Computed values

[harmonic transition-state theory on optB88-vdW//rev-vdW-DF2] bimolecular surface reaction of MoCl₄ and BH₂ adsorbates to MoCl₃ and BH₂Cl adsorbates on the (110) face of molybdenum (remark: the same calculation in rev-vdW-DF2 missed its lab check on barriers; only an estimate, as no saddle converged): common logarithm of the rate constant of the forward reaction in s⁻¹ per site, at 200 °C and unit coverages = -0.1, common logarithm of the rate constant of the forward reaction in s⁻¹ per site, at 300 °C and unit coverages = 2.2, common logarithm of the rate constant of the forward reaction in s⁻¹ per site, at 400 °C and unit coverages = 3.8, 300 °C reverse rate constant per site at unit coverages, log10(k/s⁻¹) = 13.1
[r2SCAN meta-GGA] RbTe₂O₆ in No. 227, r2SCAN structure (remark: its Fermi surface is small, so slight doping could change this greatly): ρ₀ × λ, isotropic constant electron mean free path = 151 ×10⁻¹⁶ Ω m²
[transition-state theory on RPBE//r2SCAN+rVV10] otherwise clean GaAs(111)A-2×2, reaction AsH3(g) + CH3* → AsH2* + CH4(g) (exchange with a surface group; the molecule's H atom bonds to the surface group's C atom, and the rest of the molecule stays on the surface) at a surface Ga atom, a neighbouring As bears H, 1.66 nm² cell (remark: not checked against measurements): log10 of the reaction rate per free site in s⁻¹ from the gas at 1 Torr and 400 °C = -6.5, log10 of the reaction rate per free site in s⁻¹ from the gas at 1 Torr and 550 °C = -4.9, log10 of the reaction rate per free site in s⁻¹ from the gas at 1 Torr and 700 °C = -3.8
[rev-vdW-DF2//r2SCAN+rVV10] hydroxylated α-cristobalite SiO₂(101) with 4.9 single silanols per nm², reaction O-Hf(C5H5)(NMe2)2* + iPrOH → O-Hf(C5H5)(NMe2)(OiPr)* + HNMe2 (co-reactant's ligand exchange; following O-H* + HfCp(NMe2)3 → O-Hf(C5H5)(NMe2)2* + HNMe2; the grafted Hf is bonded to one O of the surface), 1.63 nm² cell (remark: not checked against measurements; other bonds change too): ΔE_rxn from the separated reactants to the separated products = -0.81 eV, pre-desorption reaction energy, from separated reactants to adsorbed products = -1.11 eV, energy of desorption of the gaseous product = 0.30 eV
[HSE06 on r2SCAN geometries] amorphous In-Ga-Zn oxide (In:Ga:Zn = 2:1:1), Zn atom (bonded to 4 O at 1.89 to 2.25 Å), defect-free, quenched sample 7 (remark: such values missed their lab check; a learned potential made the glass): ⁶⁷Zn C_Q = -35.9 MHz
[LAK on r2SCAN geometries] amorphous phase of In-Ga-Zn-O with 10:1:1 cation stoichiometry, Ga atom (bonded to 6 O at 1.97 to 2.05 Å), defect-free, quenched sample 3 (remark: such values missed their lab check; a learned potential made the glass): ⁷¹Ga quadrupole coupling C_Q (eQV_zz/h) = -11.2 MHz
[r2SCAN+rVV10] MgCl₂(101̄4) facet, reaction Mg* + 2 Cl* + 2 PEt3(g) → Mg vacancy + MgCl2(PEt3)2(g) at a top Mg atom (originally bonded to 5 Cl), 1.56 nm² cell (remark: not checked against measurements): ΔE_rxn per atom removed (overall reaction) = 1.00 eV
[GGA-PBEsol] GaN(10-10), with one F on each top Ga and one H on each top N, band of the Ga-F stretch of F bonded to Ga (6 modes per cell), 1.0 nm² cell (remark: not checked against measurements): IR band intensity per simulation cell (electric field along the surface normal) = 110 km/mol
[r2SCAN on r2SCAN+rVV10 geometries] 2H-WS2 (P63/mmc) with As on 6.25% of the S sites (2.3×10²¹ cm⁻³), bulk layered crystal, periodic array of neutral dopants, at the undoped r2SCAN+rVV10 lattice, no spin-orbit coupling (remark: the same calculation in HSE06 missed its lab check): plasma effective mass of holes (undoped host, rigid bands, same carrier density) = 0.852 m_e, ħω_p (unscreened, undoped host in the RBA, equal hole density) = 1.93 eV
[transition-state theory on optB88-vdW//r2SCAN+rVV10] bare Ru(0001), tetrakis(dimethylamido)zirconium adsorbed, 1.01 nm² cell (remark: not checked against measurements; crowded by its periodic images): activation energy of non-dissociative desorption at 250 °C (Arrhenius) = 3.32 eV, 150 °C rate constant for desorption as the intact molecule, as log10(k/s⁻¹) = -15.7, 250 °C rate constant for desorption as the intact molecule, as log10(k/s⁻¹) = -8.2, 350 °C rate constant for desorption as the intact molecule, as log10(k/s⁻¹) = -3.0, 450 °C rate constant for desorption as the intact molecule, as log10(k/s⁻¹) = 0.6
[r2SCAN-D4//PBE0-D3(BJ)] gas-phase reaction Ta(nPr)Cl4 → TaHCl4 + propene (remark: not checked against measurements): ΔH(298 K) of reaction = 115.4 kJ mol⁻¹
[r2SCAN meta-GGA] V₂AlC in No. 194, slip by 1/3[21̄1̄0] on the (011̄0) plane, between atomic planes 0.83 Å apart (remark: not checked against measurements): unstable stacking energy, atoms relaxed only perpendicular to the fault plane = 3098 mJ/m², position of the unstable stacking fault as a fraction of the slip vector (normal relaxation only) = 0.5, τ_max (relaxed only along the normal) = 33.88 GPa